First-principles data

Calculations on (C16H17ONTe)(C16H17O2N) (P1) with r2SCAN+D4 yield a cell volume per atom of 10 A^3/atom.
Calculations on BiSbF7 (P1) with r2SCAN+rVV10 yield an electron self-trapping energy of 1.94 eV, an energy of the self-trapped electron level below the conduction band edge of 3.84 eV and an EST (electron localised on a metal or metalloid) of 1.94 eV.